DFT results

At the r2SCAN on HSE06 geometries level, Ru on Hf's site in monoclinic HfO2 (space group P21/c) (charge +1, spin 3/2, about C1 symmetry, nucleus: O with 1 Ru at 1.87 Å and 2 Hf at 2.13 to 2.20 Å, 1.87 Å from the atom with the most spin) shows a quadrupole coupling eQVzz/h of ¹⁷O of -4.51 MHz and a net spin on the atom (in its Voronoi cell) of 0.218 electrons.

At the r2SCAN on HSE06 geometries level, the point defect Y_{Si} in quartz (SiO2) (space group P3_221) (charge +1, spin 1, about C1 symmetry, nucleus: O with 2 Si at 1.61 Å, 5.17 Å from the atom with the most spin) (remark: a lower, rearranged state exists) shows a quadrupole coupling eQVzz/h of ¹⁷O of -4.56 MHz and a net spin on the atom (in its Voronoi cell) of 0.102 electrons.

According to r2SCAN on HSE06 geometries, the point defect V_{O} in theta-Al2O3 (charge -1, spin 1/2, on the O site with 3 Al at a mean 1.79 Å, about Cs symmetry, nucleus: O with 4 Al at 1.79 to 2.07 Å, 2.07 Å from the atom with the most spin, mean of 2 alike) has a quadrupole coupling eQVzz/h of ¹⁷O of -1.09 MHz and a net spin on the atom (in its Voronoi cell) of 0.031 electrons.